First-principles data

Compound	Symmetry	Case	expt.	Method	Calculated band gap [eV]
cubic NiAlIn	F-43m, #216	-	-	HISS	0.0
tetragonal LiNiP	P4/nmm, #129	-	-	HISS	0.0
trigonal InGa5Sb6	P3m1, #156	-	-	B3LYP	0.6
CuAu-ordered Al0.5Ga0.5N	-	1/1 SL	-	evGW0@r²SCAN	4.7
tetragonal AgGa2AsSe2	I-4m2, #119	-	-	evGW@r²SCAN	0.9
Ga2Al4PNAs4	Cm	+4.5% shear strain between [001] and [010]	-	DSH	1.1
rutile TiO2	P42/mnm, #136	-	band gap = 3.03 eV (rutile, direct forbidden)	HSE06 hybrid DFT	3.4
orthorhombic ordered Cd0.75Mg0.25S	Amm2, #38	-	-	HSE06 hybrid DFT	2.6
SrAg2GeS4	I222	-	SrAg2GeS4 (tetragonal): band gap = 1.73 eV	HSE06 hybrid DFT	1.4
trigonal Pt3Cd2Cu	P-3m1, #164	at the lattice parameters of Pt3Ag2Cu	-	HSEsol	0.0
rhombohedral BaSrAsI	R3m, #160	-	-	DFT (PBEsol)	1.2
tetragonal Ti6Au4InPb	I4/mmm, #139	-	-	HSE06 hybrid DFT	0.0